{"formula": "amorphous InGaZnO4", "case": "O atom (bonded to 2 Ga and 1 Zn; 2.57 Å from the defect) at interstitial H (charge -1; as a hydroxyl; nearest metals Zn at 2.3 Å, Zn at 2.5 Å, Ga at 2.6 Å, Zn at 2.6 Å and Ga at 2.7 Å)", "xc": "HSE06 on r2SCAN geometries", "remark": "such values missed their lab check; a learned potential made the glass; metals trap two of the electrons, and in HSE06 such forms are almost never as stable as charge +1", "quadrupole coupling C_Q of ¹⁷O [MHz]": 5.06}
{"formula": "amorphous indium gallium zinc oxide with an atomic ratio of In:Ga:Zn = 4:2:3", "case": "O atom (bonded to 1 In, 2 Ga and 1 Zn; 2.92 Å from the defect) at an O vacancy holding two H (charge 0; as two H on metals; the missing O was bonded to 3 In; nearest metals In at 2.0 Å, In at 2.2 Å, In at 2.3 Å, Ga at 3.0 Å and Zn at 3.1 Å)", "xc": "HSE06 on r2SCAN geometries", "remark": "such values missed their lab check; a learned potential made the glass", "quadrupole coupling C_Q of ¹⁷O [MHz]": 2.09}